Simulation summary

r2SCAN meta-GGA run on Ga4Pd2RhLa (No. 166) finished: average net Bader charge per La atom = 1.50 e, average net Bader charge per Rh atom = -0.69 e, average net Bader charge per Pd atom = -0.80 e, average net Bader charge per Ga atom = 0.20 e
r2SCAN+U run on PtNi2F8 (No. 12) finished: average net Bader charge per Ni atom = 1.53 e, average net Bader charge per Pt atom = 2.06 e, average net Bader charge per F atom = -0.64 e
r2SCAN meta-GGA run on Al7C3N3 (No. 186) finished: average net Bader charge per Al atom = 2.42 e, average net Bader charge per C atom = -3.18 e, average net Bader charge per N atom = -2.47 e
r2SCAN meta-GGA run on Ti4GeN3 (No. 194) finished: average net Bader charge per Ti atom = 1.66 e, average net Bader charge per Ge atom = -1.07 e, average net Bader charge per N atom = -1.85 e
r2SCAN meta-GGA run on Sm2Tl (Pmmn) finished: average net Bader charge per Sm atom = 1.00 e, average net Bader charge per Tl atom = -1.99 e
r2SCAN meta-GGA run on RuV3S6 (P6322) finished: average net Bader charge per Ru atom = 0.72 e, average net Bader charge per V atom = 1.43 e, average net Bader charge per S atom = -0.83 e
r2SCAN+U+rVV10 run on C4H12N2O10P2V2 (No. 14) finished: average net Bader charge per N atom = -1.12 e, average net Bader charge per H atom = 0.24 e, average net Bader charge per V atom = 2.16 e, average net Bader charge per C atom = 0.28 e, average net Bader charge per P atom = 3.89 e, average net Bader charge per O atom = -1.38 e
r2SCAN+U run on Tl2Cd3PuF12 (R-3m) finished: average net Bader charge per Tl atom = 0.89 e, average net Bader charge per Cd atom = 1.51 e, average net Bader charge per Pu atom = 2.75 e, average net Bader charge per F atom = -0.75 e
r2SCAN meta-GGA run on Tl6PoO6 (R-3) finished: average net Bader charge per Tl atom = 0.67 e, average net Bader charge per Po atom = 2.91 e, average net Bader charge per O atom = -1.16 e
r2SCAN meta-GGA run on KNa3Cd4F12 (Im-3) finished: average net Bader charge per K atom = 0.90 e, average net Bader charge per Na atom = 0.91 e, average net Bader charge per Cd atom = 1.49 e, average net Bader charge per F atom = -0.80 e
r2SCAN meta-GGA run on GaAgAu2 (No. 14) finished: average net Bader charge per Au atom = -0.41 e, average net Bader charge per Ag atom = 0.18 e, average net Bader charge per Ga atom = 0.64 e
r2SCAN+U run on UTlNa2Cl6 (No. 146) finished: average net Bader charge per Na atom = 0.89 e, average net Bader charge per Tl atom = 0.77 e, average net Bader charge per U atom = 2.14 e, average net Bader charge per Cl atom = -0.78 e
r2SCAN meta-GGA run on K2F3 (No. 74) finished: average net Bader charge per K atom = 0.89 e, average net Bader charge per F atom = -0.59 e
r2SCAN meta-GGA run on PaPSe (No. 139) finished: average net Bader charge per Pa atom = 1.94 e, average net Bader charge per P atom = -0.86 e, average net Bader charge per Se atom = -1.09 e
r2SCAN meta-GGA run on Sc3Y2 (No. 139) finished: average net Bader charge per Y atom = 0.30 e
r2SCAN meta-GGA run on Na3Y3PdO8 (R-3m) finished: average net Bader charge per Na atom = 0.87 e, average net Bader charge per Y atom = 2.17 e, average net Bader charge per Pd atom = 1.38 e, average net Bader charge per O atom = -1.31 e